{"formula": "β-Si3N4(0001) terminated with 6.0 NH2 and 6.0 NH groups per nm²", "case": "reaction N-H* + Hf(OtBu)4 → N-Hf(OtBu)3* + tBuOH (first ligand exchange), periodic surface cell, 1.50 nm²", "xc": "r2SCAN+rVV10", "Bader charge of the reacting N atom at the transition state [e]": -1.76, "Bader charge of the reacting H atom at the transition state [e]": 0.56, "Bader charge of the reacting Hf atom at the transition state [e]": 2.65, "Bader charge of the reacting O atom at the transition state [e]": -1.23}
{"formula": "AlN(10-10), with one NH2 on each top Al and one H on each top N", "case": "reaction N-H* + N-AlMeCl* → (N)2AlCl* + CH4 (later ligand exchange; following N-H* + AlMe2Cl → N-AlMeCl* + CH4; the grafted Al is bonded to one N and one NH2 of the surface), 0.93 nm² cell", "xc": "r2SCAN+rVV10", "Bader charge of the reacting N atom at the transition state [e]": -1.81, "Bader charge of the reacting H atom at the transition state [e]": 0.30, "Bader charge of the reacting Al atom at the transition state [e]": 2.51, "Bader charge of the reacting C atom at the transition state [e]": -0.50}
{"formula": "Ru (0001), bare", "case": "reaction C2H3O2* + NH3 → AcOH + NH2* at a full inhibitor layer of acetic acid (bound by AcOH → C2H3O2* + ½ H2; 7.6 per nm²), simulation cell cross-section 1.57 nm²", "xc": "r2SCAN+rVV10", "Bader charge of the reacting N atom at the transition state [e]": -1.23, "Bader charge of the reacting H atom at the transition state [e]": 0.57}
{"formula": "TiN(111), with a full layer of NH in the places of the next N", "case": "etch step *Ti + *NH2 + HF(g) → *Ti-F + NH3(g) (HF turning NH2 into NH3; once the site has reacted with 1 HF), 0.93 nm^2 surface supercell", "xc": "r2SCAN+rVV10", "Bader charge of the reacting N atom at the transition state [e]": -1.44, "Bader charge of the reacting F atom at the transition state [e]": -0.78, "Bader charge of the reacting H atom at the transition state [e]": 0.69}